DFT results

formula  symmetry  method  formation energy per atom [eV atom⁻¹]
Cs7(CN)Cl6  P1  r²SCAN  -1.87
LaNbO<sub>3</sub>  P2<sub>1</sub>, no. 4  r²SCAN  -3.24
FeGa<sub>2</sub>Sn  P-42<sub>1</sub>m, no. 113  r²SCAN  0.03
Mn<sub>3</sub>CuPo<sub>4</sub>  I-42m, no. 121  r²SCAN  -0.16